Computed values

- SrAlSnH [No. 156]: SCAN ΔH_f -0.54 eV/atom
- InGaAl2Sb4 [Cm]: LDA (remark: doubtful: it includes the strain energy of another functional's geometry) ΔH_f -0.12 eV/atom
- ZrC [No. 186], started as P63mc (form 1): PBEsol ΔH_f -0.30 eV/atom [experiment: ZrC (NaCl type, Fm-3m): formation enthalpy -44 kcal/mol (298 K)]
- Zr₃S₅Se [No. 156]: LDA (remark: doubtful: it includes the strain energy of another functional's geometry) ΔH_f -1.64 eV/atom
- Ca3PbSe4 [Pmmm]: PBEsol ΔH_f -1.65 eV/atom
- NbWS4 [P-6m2]: PBE+D3(BJ) ΔH_f -1.06 eV/atom
- ordered Sc₀.₇₅Ga₀.₂₅N [No. 47]: PET-MAD-S 1.6 (machine-learned potential) ΔH_f -1.69 eV/atom
- Li₄AgF₅ [No. 139]: PBE ΔH_f -2.45 eV/atom